Computed values

Ti5MnSb2 (I4/mcm) by DFT-r2SCAN => Vzz(Mn) -2.66 ×10²¹ V/m², manganese electric field gradient (EFG) asymmetry parameter 0.00, Mn quadrupolar coupling constant CQ (absolute value) 21.3 MHz, max. NQR freq. (Mn) 6.38 MHz, Vzz(Sb) 13.5 ×10²¹ V/m², antimony electric field gradient (EFG) asymmetry parameter 0.93
K2Li2PaSe4 (C2/m) by r2SCAN+rVV10 => Vzz(K) -0.51 ×10²¹ V/m², potassium electric field gradient (EFG) asymmetry parameter 0.24, K quadrupolar coupling constant CQ (absolute value) 0.746 MHz, max. NQR freq. (K) 0.376 MHz, Vzz(Li) -0.033 ×10²¹ V/m², lithium electric field gradient (EFG) asymmetry parameter 0.86
PbTiV2O8 (Cc, No. 9) by DFT-r2SCAN => Vzz(Pb) -9.27 ×10²¹ V/m², lead electric field gradient (EFG) asymmetry parameter 0.90, Vzz(Ti) -2.30 ×10²¹ V/m², titanium electric field gradient (EFG) asymmetry parameter 0.58, Ti quadrupolar coupling constant CQ (absolute value) 13.8 MHz, max. NQR freq. (Ti) 2.85 MHz
RhPt5Zn4 (P4/mmm) by DFT-r2SCAN => Vzz(Rh) -3.05 ×10²¹ V/m², rhodium electric field gradient (EFG) asymmetry parameter 0.00
YNi2P2 (I4/mmm, No. 139) by DFT-r2SCAN => Vzz(Y) -1.67 ×10²¹ V/m², yttrium electric field gradient (EFG) asymmetry parameter 0.00, Vzz(Ni) 1.24 ×10²¹ V/m², nickel electric field gradient (EFG) asymmetry parameter 0.00, Ni quadrupolar coupling constant CQ (absolute value) 4.84 MHz, max. NQR freq. (Ni) 2.42 MHz
C7H6ClNO5 (P-1, No. 2) by r2SCAN+rVV10 => Vzz(N) -2.56 ×10²¹ V/m², nitrogen electric field gradient (EFG) asymmetry parameter 0.07, N quadrupolar coupling constant CQ (absolute value) 1.27 MHz, max. NQR freq. (N) 0.970 MHz, Vzz(Cl) 36.9 ×10²¹ V/m², chlorine electric field gradient (EFG) asymmetry parameter 0.16
Rb3Ce2ThSe6 (C2/m, No. 12) by r2SCAN+rVV10 => Vzz(Th) 6.41 ×10²¹ V/m², thorium electric field gradient (EFG) asymmetry parameter 0.04, Th quadrupolar coupling constant CQ (absolute value) 482 MHz, max. NQR freq. (Th) 145 MHz
La3CSe2 (Fddd, No. 70) by r2SCAN+rVV10 => Vzz(C) 0.25 ×10²¹ V/m², carbon electric field gradient (EFG) asymmetry parameter 0.07
K3TaF8 (P63mc, No. 186) by DFT-r2SCAN => Vzz(K) -1.53 ×10²¹ V/m², potassium electric field gradient (EFG) asymmetry parameter 0.05, K quadrupolar coupling constant CQ (absolute value) 2.24 MHz, max. NQR freq. (K) 1.12 MHz, Vzz(Ta) -11.8 ×10²¹ V/m², tantalum electric field gradient (EFG) asymmetry parameter 0.00
Mg8Rh2Pt (C2/m, No. 12) by DFT-r2SCAN => Vzz(Rh) 0.81 ×10²¹ V/m², rhodium electric field gradient (EFG) asymmetry parameter 0.81
NaCeP2S6 (P-1, No. 2) by DFT-r2SCAN => Vzz(Na) 0.75 ×10²¹ V/m², sodium electric field gradient (EFG) asymmetry parameter 0.91, Na quadrupolar coupling constant CQ (absolute value) 1.89 MHz, max. NQR freq. (Na) 1.07 MHz
C7H8Br3N (P21/c, No. 14) by r2SCAN+rVV10 => Vzz(N) 2.28 ×10²¹ V/m², nitrogen electric field gradient (EFG) asymmetry parameter 0.42, N quadrupolar coupling constant CQ (absolute value) 1.13 MHz, max. NQR freq. (N) 0.966 MHz
TaNiZn (P-62m) by DFT-r2SCAN => Vzz(Ta) 5.16 ×10²¹ V/m², tantalum electric field gradient (EFG) asymmetry parameter 0.74, Ta quadrupolar coupling constant CQ (absolute value) 396 MHz, max. NQR freq. (Ta) 79.8 MHz, Vzz(Zn) 2.73 ×10²¹ V/m², zinc electric field gradient (EFG) asymmetry parameter 0.65
LaIr2Sn2 (P4/nmm, No. 129) by DFT-r2SCAN => Vzz(La) 5.68 ×10²¹ V/m², lanthanum electric field gradient (EFG) asymmetry parameter 0.00, La quadrupolar coupling constant CQ (absolute value) 28.3 MHz, max. NQR freq. (La) 6.06 MHz
NaFeBr4 (Pnma, No. 62) by r2SCAN+U+rVV10 => Vzz(Na) -0.38 ×10²¹ V/m², sodium electric field gradient (EFG) asymmetry parameter 0.86, Na quadrupolar coupling constant CQ (absolute value) 0.949 MHz, max. NQR freq. (Na) 0.529 MHz, Vzz(Fe) -2.11 ×10²¹ V/m², iron electric field gradient (EFG) asymmetry parameter 0.75
Ti6NiAl2 (P-62m, No. 189) by DFT-r2SCAN => Vzz(Ni) 8.25 ×10²¹ V/m², nickel electric field gradient (EFG) asymmetry parameter 0.00, Ni quadrupolar coupling constant CQ (absolute value) 32.3 MHz, max. NQR freq. (Ni) 16.2 MHz, Vzz(Al) 2.98 ×10²¹ V/m², aluminum electric field gradient (EFG) asymmetry parameter 0.00
Zr4Co2Ga5 (P2/m, No. 10) by DFT-r2SCAN => Vzz(Co) 7.81 ×10²¹ V/m², cobalt electric field gradient (EFG) asymmetry parameter 0.37, Co quadrupolar coupling constant CQ (absolute value) 79.3 MHz, max. NQR freq. (Co) 16.8 MHz
LaY2Rh3 (P-3m1) by DFT-r2SCAN => Vzz(La) 0.18 ×10²¹ V/m², lanthanum electric field gradient (EFG) asymmetry parameter 0.00, La quadrupolar coupling constant CQ (absolute value) 0.887 MHz, max. NQR freq. (La) 0.190 MHz, Vzz(Y) 0.36 ×10²¹ V/m², yttrium electric field gradient (EFG) asymmetry parameter 0.00
BaSrCa2In2 (P-3m1, No. 164) by DFT-r2SCAN => Vzz(Ba) 1.46 ×10²¹ V/m², barium electric field gradient (EFG) asymmetry parameter 0.00, Ba quadrupolar coupling constant CQ (absolute value) 8.30 MHz, max. NQR freq. (Ba) 4.15 MHz, Vzz(Sr) 1.62 ×10²¹ V/m², strontium electric field gradient (EFG) asymmetry parameter 0.00
Ba3V2O3S4 (P63) by DFT-r2SCAN => Vzz(Ba) 11.1 ×10²¹ V/m², barium electric field gradient (EFG) asymmetry parameter 0.63, Ba quadrupolar coupling constant CQ (absolute value) 63.2 MHz, max. NQR freq. (Ba) 33.6 MHz, Vzz(O) -1.51 ×10²¹ V/m², oxygen electric field gradient (EFG) asymmetry parameter 0.64
RbNa2VO4 (I-42m, No. 121) by DFT-r2SCAN => Vzz(O) 1.45 ×10²¹ V/m², oxygen electric field gradient (EFG) asymmetry parameter 0.10, O quadrupolar coupling constant CQ (absolute value) 0.898 MHz, max. NQR freq. (O) 0.269 MHz
YMnS3 (Pnma, No. 62) by DFT-r2SCAN => Vzz(Y) -2.21 ×10²¹ V/m², yttrium electric field gradient (EFG) asymmetry parameter 0.97, Vzz(Mn) 1.02 ×10²¹ V/m², manganese electric field gradient (EFG) asymmetry parameter 0.58, Mn quadrupolar coupling constant CQ (absolute value) 8.15 MHz, max. NQR freq. (Mn) 2.31 MHz
Sr2Ni2As2N (C2/m, No. 12) by DFT-r2SCAN => Vzz(N) 1.06 ×10²¹ V/m², nitrogen electric field gradient (EFG) asymmetry parameter 0.21, N quadrupolar coupling constant CQ (absolute value) 0.525 MHz, max. NQR freq. (N) 0.421 MHz
sillenite-type Bi12GaO20 by DFT-r2SCAN => Vzz(Bi) -63.5 ×10²¹ V/m², bismuth electric field gradient (EFG) asymmetry parameter 0.15, Bi quadrupolar coupling constant CQ (absolute value) 648 MHz, max. NQR freq. (Bi) 108 MHz, Vzz(Ga) 0.00 ×10²¹ V/m²
PbZnBP2O9 (P-1, No. 2) by DFT-r2SCAN => Vzz(Pb) 9.20 ×10²¹ V/m², lead electric field gradient (EFG) asymmetry parameter 0.57, Vzz(Zn) -3.01 ×10²¹ V/m², zinc electric field gradient (EFG) asymmetry parameter 0.94, Zn quadrupolar coupling constant CQ (absolute value) 8.88 MHz, max. NQR freq. (Zn) 2.37 MHz
ordered MgIn0.5Ga1.5 (C2/c, No. 15) by DFT-r2SCAN => Vzz(Mg) 0.26 ×10²¹ V/m², magnesium electric field gradient (EFG) asymmetry parameter 0.66, Mg quadrupolar coupling constant CQ (absolute value) 1.23 MHz, max. NQR freq. (Mg) 0.344 MHz, Vzz(In) -2.16 ×10²¹ V/m², indium electric field gradient (EFG) asymmetry parameter 0.37
Tm3Cu4Si4 (Immm, No. 71) by DFT-r2SCAN => Vzz(Cu) -2.05 ×10²¹ V/m², copper electric field gradient (EFG) asymmetry parameter 0.62, Cu quadrupolar coupling constant CQ (absolute value) 10.9 MHz, max. NQR freq. (Cu) 5.80 MHz
CrP2O7 (C2) by r2SCAN+U => Vzz(Cr) -7.29 ×10²¹ V/m², chromium electric field gradient (EFG) asymmetry parameter 0.16, Cr quadrupolar coupling constant CQ (absolute value) 26.5 MHz, max. NQR freq. (Cr) 13.3 MHz, Vzz(P) 4.53 ×10²¹ V/m², phosphorus electric field gradient (EFG) asymmetry parameter 0.41
RbMg2Cd2As3 (R-3m, No. 166) by r2SCAN+rVV10 => Vzz(Rb) -3.23 ×10²¹ V/m², rubidium electric field gradient (EFG) asymmetry parameter 0.00, Rb quadrupolar coupling constant CQ (absolute value) 10.4 MHz, max. NQR freq. (Rb) 5.21 MHz, Vzz(Mg) -1.55 ×10²¹ V/m², magnesium electric field gradient (EFG) asymmetry parameter 0.00
SrPd2SnSb (P4/nmm, No. 129) by DFT-r2SCAN => Vzz(Sr) 1.37 ×10²¹ V/m², strontium electric field gradient (EFG) asymmetry parameter 0.00, Sr quadrupolar coupling constant CQ (absolute value) 10.1 MHz, max. NQR freq. (Sr) 1.69 MHz, Vzz(Sn) -12.1 ×10²¹ V/m², tin electric field gradient (EFG) asymmetry parameter 0.00
CaMnHf2N4 (Cmcm, No. 63) by DFT-r2SCAN => Vzz(Ca) 2.92 ×10²¹ V/m², calcium electric field gradient (EFG) asymmetry parameter 0.52, Ca quadrupolar coupling constant CQ (absolute value) 2.88 MHz, max. NQR freq. (Ca) 0.599 MHz, Vzz(Mn) 1.36 ×10²¹ V/m², manganese electric field gradient (EFG) asymmetry parameter 0.24
Y8Sn3AsTe4 (R-3m, No. 166) by r2SCAN+rVV10 => Vzz(Sn) 1.21 ×10²¹ V/m², tin electric field gradient (EFG) asymmetry parameter 0.53, Vzz(As) 1.84 ×10²¹ V/m², arsenic electric field gradient (EFG) asymmetry parameter 0.00, As quadrupolar coupling constant CQ (absolute value) 13.8 MHz, max. NQR freq. (As) 6.91 MHz